CdIn2SnSb4 (cadmium indium tin antimonide) [Cm, no. 8], (001) plane strained biaxially by +1.5%, remaining dimensions unchanged | r2SCAN meta-GGA (remark: doubtful) | average DOS within approximately ±0.2 eV of the Fermi level: 0.027 states/eV per atom